First-principles data

4H-silicon carbide in No. 186, complex of a gallium substitutional on silicon and a silicon-site vacancy (GaSi–VSi), on a hexagonal Si lattice site and a quasi-cubic Si lattice site, respectively, total spin moment 3 μB in the -2 charge state and 2 μB in the -3 charge state by DFT-r2SCAN (remark: the spin is unsure; the pair isn't bound at some charges) => mass-weighted displacement ΔQ between the charge states (-2/-3) 0.65 amu^½ Å, largest displacement of an atom between the charge states (-2/-3) 0.05 Å
alpha-aluminium oxide in No. 167, molybdenum interstitial defect (Moᵢ), μ_tot(q = -1) = 1 μB, μ_tot(q = -2) = 0 μB by DFT-r2SCAN (remark: one charge is never the lowest (negative U)) => mass-weighted displacement ΔQ between the charge states (-1/-2) 1.29 amu^½ Å, largest displacement of an atom between the charge states (-1/-2) 0.09 Å
w-aluminum nitride, complex of a sulfur substitutional on nitrogen and an aluminum-site vacancy (SN–VAl), μ_tot(q = -1) = 1 μB, μ_tot(q = -2) = 0 μB by DFT-r2SCAN => mass-weighted displacement ΔQ between the charge states (-1/-2) 1.18 amu^½ Å, largest displacement of an atom between the charge states (-1/-2) 0.11 Å
diamond cubic silicon, complex of a substitutional sulfur dopant and a substitutional selenium dopant (SSi–SeSi), μ_tot(q = +2) = 0 μB, μ_tot(q = +1) = 1 μB by HISS => mass-weighted displacement ΔQ between the charge states (+2/+1) 0.53 amu^½ Å, largest displacement of an atom between the charge states (+2/+1) 0.02 Å